Calculated properties

[r2SCAN+U] RbCr(C2O4)2·2H2O [C2/m, #12]: average Bader volume of Rb = 27.3 Å3, average Bader volume of Cr = 7.8 Å3, average Bader volume of H = 1.5 Å3, average Bader volume of C = 5.4 Å3, average Bader volume of O = 16.8 Å3
[DFT (r2SCAN)] Zr2S [Pnma, #62]: average Bader volume of Zr = 17.6 Å3, average Bader volume of S = 20.6 Å3
[DFT (r2SCAN)] Sn3CuSr2 [Fmmm, #69]: ΔHf = -0.56 eV/atom
[DFT (r2SCAN)] IrInSe3 [R-3, #148]: calculated band gap = 0.73 eV
[DFT (r2SCAN)] CuAg2TeS4 [I-4, #82]: plasma frequency ωp = 1.71 eV, RMS Fermi velocity = 2.14 ×10⁵ m/s, product of resistivity and mean free path = 38.5 ×10⁻¹⁶ Ω m², lowest free-carrier plasma energy = 1.36 eV, largest principal value of ωp = 1.86 eV, best-axis ρλ = 31.3 ×10⁻¹⁶ Ω m²
[DFT (r2SCAN)] TiInSe2 [R3m, #160]: volume = 23.4 Å³/atom
[DFT (r2SCAN)] HfPdSr2O6 [Fm-3m, #225]: ΔHf = -2.63 eV/atom
[DFT (r2SCAN)] RhPd8Ag2 [C2/m]: Rh 4d PDOS per atom integrated over occupied states = 8.1, centroid of the occupied Rh 4d PDOS (EF = 0) = -2.52 eV, Pd 4d PDOS per atom integrated over occupied states = 9.3, centroid of the occupied Pd 4d PDOS (EF = 0) = -2.47 eV, Ag 4d PDOS per atom integrated over occupied states = 9.8, centroid of the occupied Ag 4d PDOS (EF = 0) = -4.28 eV
[DFT (r2SCAN)] Fe2P-type dinickel phosphide: absorptive part of the interband relative permittivity at 0.5 eV = 54, absorptive part of the interband relative permittivity at 0.75 eV = 30, absorptive part of the interband relative permittivity at 1 eV = 22, absorptive part of the interband relative permittivity at 1.25 eV = 23, absorptive part of the interband relative permittivity at 1.5 eV = 22, absorptive part of the interband relative permittivity at 2 eV = 17
[r2SCAN+U] TiFe2Ba3O8 [Ama2, #40]: bulk elastic modulus = 109 GPa
[r2SCAN+rVV10] C4H8BF4LiO [P21/c, #14]: nearest-neighbour bond length d(H–C) = 1.09 Å, nearest-neighbour bond length d(B–F) = 1.37 Å, nearest-neighbour bond length d(C–O) = 1.44 Å, nearest-neighbour bond length d(Li–F) = 1.84 Å
[r2SCAN+rVV10] Rb3SmY2Se6 [C2/m] (remark: 4f levels left out): E_hull = 1 meV atom⁻¹, density = 4.79 g/cm3
[DFT (r2SCAN)] YPt3O6 [Cmmm]: plasma frequency ωp = 2.14 eV, RMS Fermi velocity = 2.64 ×10⁵ m/s, product of resistivity and mean free path = 33.6 ×10⁻¹⁶ Ω m², lowest free-carrier plasma energy = 0.95 eV, largest principal value of ωp = 3.37 eV, best-axis ρλ = 14.5 ×10⁻¹⁶ Ω m²
[DFT (r2SCAN)] AcScUO6 [P-31c]: in-plane (ab) hole effective mass = 3.3 m_e, hole effective mass along [001] = 1.7 m_e
[r2SCAN+U+rVV10 shifted to the HSE06 gap] RbMoBr3Cl3 [Cm]: real part of the refractive index at 589 nm with the electric field 18° off the a axis = 1.88, RI at 589 nm (along b) = 2.30, refractive index at 589 nm at 62° to the c axis = 2.62
[hybrid DFT (HSE06)] MnSn3Br6Cl2 [C2/m]: largest unsigned sphere-projected magnetic moment among manganese sites = 4.56 Bohr magnetons
[DFT (r2SCAN)] Mg5AuZn2 [I4/mcm]: bare conduction-electron plasma energy Ep = 5.24 eV, ħω of the lowest plasmon = 11.12 eV, plasmonic FOM (−Re ε/Im ε) at 633 nm = 2.2, solar energy absorption of an opaque layer = 15 %, VLT (10 nm film) = 22 %, hyperbolic bandwidth = 0.00 eV
[r2SCAN+U+rVV10] Cs3VBr6 [R-3c]: principal EFG component Vzz at the Cs site = -5.48 ×10²¹ V/m², (Vxx − Vyy)/Vzz at the Cs site = 0.46, absolute value of eQV_zz/h at the cesium nucleus = 0.455 MHz, highest ν_NQR(Cs) = 0.095 MHz, principal EFG component Vzz at the V site = 7.11 ×10²¹ V/m², (Vxx − Vyy)/Vzz at the V site = 0.00
[DFT (r2SCAN)] HfNa2Se2S [C2/m, #12]: average Bader volume of Na = 9.3 Å3, average Bader volume of Hf = 13.0 Å3, average Bader volume of Se = 35.8 Å3, average Bader volume of S = 32.5 Å3
[r2SCAN + spin-orbit coupling] TiPN3 [Amm2]: energy separation of the spin-split valence bands = 0.00 meV, magnitude of the conduction-band spin splitting = 0.00 meV
[r2SCAN+rVV10] Rb2CsCl3 [P-3m1, #164]: in-plane (ab) hole effective mass = 4.4 m_e, hole effective mass along [001] = 4.8 m_e
[DFT (r2SCAN)] PdNiTi [C2/m, #12]: shear modulus = 58.3 GPa, Young's modulus = 158 GPa, Poisson ratio = 0.36, density = 8.62 g/cm3, K = 181 GPa, universal anisotropy index A^U = 0.88
[r2SCAN+U] Cs2WF6 [P-3m1]: average partial charge on cesium by Bader partitioning = 0.94 e, average partial charge on tungsten by Bader partitioning = 2.72 e, average partial charge on fluorine by Bader partitioning = -0.77 e
[r2SCAN + spin-orbit coupling] RbHS2O7 [P21/c, #14]: energy separation of the spin-split valence bands = 0.00 meV, spin-splitting parameter α of the valence band = 0.00 eV Å, magnitude of the conduction-band spin splitting = 0.00 meV, conduction-band spin-splitting constant α = 0.00 eV Å
[DFT (r2SCAN)] AlAuNb [P63/mmc, #194]: nearest-neighbour bond length d(Au–Al) = 2.56 Å, Nb–Nb nearest-neighbor distance = 2.94 Å
[hybrid DFT (HSE06)] CaAg2Ge [Cmc21]: calculated band gap = 0.00 eV
[r2SCAN+rVV10] KC6HO4Cl2·2H2O [P21/c, #14]: shear modulus = 11.4 GPa, Young's modulus = 29.4 GPa, Poisson ratio = 0.29, density = 2.06 g/cm3, K = 20.7 GPa, universal anisotropy index A^U = 1.5
[DFT (r2SCAN)] Y2CSb [R-3m, #166]: DOS at the Fermi level (SOC included) = 0.26 per eV per atom
[r2SCAN+U] V3Y2O9 [P21, #4]: shear modulus = 87.5 GPa, Young's modulus = 222 GPa, Poisson ratio = 0.27, density = 4.94 g/cm3, K = 161 GPa, universal anisotropy index A^U = 0.14
[r2SCAN+rVV10] NiNb2Se2S4 [C2/m, #12]: N(EF) = 0.15 per eV per atom
[DFT (r2SCAN)] Mo2W [P-1, #2]: C45 = -23.9 GPa, C46 = 0.1 GPa, C56 = 0.2 GPa
[DFT (r2SCAN)] RuWVTa [F-43m, #216]: C11 = 487 GPa, C12 = 152 GPa, C44 = 100 GPa